Within r2SCAN+rVV10, F₁₂Os₂Ra [P1̄, no. 2] is found to have a magnitude of the Os spin magnetic moment with spin-orbit coupling of 1.29 Bohr magnetons. Within r2SCAN, Cu₂NiPd [P4/mmm, no. 123] is found to have an average imaginary part of the interband relative permittivity (800–2500 nm) of 40. Li₂Na₂Se₄Zr [C2/m, no. 12] was studied in r2SCAN shifted to the HSE06 gap, where its refractive index along the b axis at 589 nm equals 2.56, its principal index of refraction at λ = 589 nm with vibration direction 3° from c equals 2.66 and its index of refraction at 589 nm approximately perpendicular to the bc-plane equals 2.78. La3Mg7Ag2 [R-3m] was studied in r2SCAN, where its optical reflectivity R at 450 nm equals 57 %, its optical reflectivity R at 550 nm equals 66 %, its optical reflectivity R at 633 nm equals 68 % and its optical reflectivity R at 650 nm equals 68 %. HgI₆U₂ [P3̄1m, no. 162] was studied in r2SCAN+rVV10 shifted to the HSE06 gap, where its calculated blueshift of the absorption onset from the bandgap equals 0.09 eV, its direct absorption edge (α = 10 μm⁻¹) equals 2.53 eV, its linear absorption coefficient (direct transitions, 589 nm) equals 0.00 per μm and its photovoltaic efficiency limit of a 0.5 μm film from direct optical transitions equals 11.4 %. Ca₂F₈V [C2/m, no. 12] was studied in r2SCAN+U, where its electron effective mass m* equals 21.00 mₑ. IrNi₂Sr₂ [Immm, no. 71] was studied in r2SCAN, where its second-order elastic constant C44 equals 27.8 GPa, its second-order elastic constant C55 equals 17.5 GPa and its second-order elastic constant C66 equals 49.7 GPa. CNa₃O₇PV [P2₁/m, no. 11] was studied in HSE06, where its calculated band gap equals 3.20 eV. U3Pt3Sn4 [I-43d] was studied in r2SCAN, where its N(EF) equals 0.97 per eV per atom. Within r2SCAN, Ag₂Ca₆Zn [Fmmm, no. 69] is found to have a second-order elastic constant C44 of 14.9 GPa, a second-order elastic constant C55 of 16.5 GPa and a second-order elastic constant C66 of 14.8 GPa. Within r2SCAN, BaAg9Zn3 [C2/m] is found to have a second-order elastic constant C46 of 0.3 GPa. Within r2SCAN+rVV10, Cs₂PaS₃ [Cmcm, no. 63] is found to have a nearest-neighbour bond length d(Pa–S) of 2.52 Å and a nearest-neighbour bond length d(Cs–S) of 3.46 Å.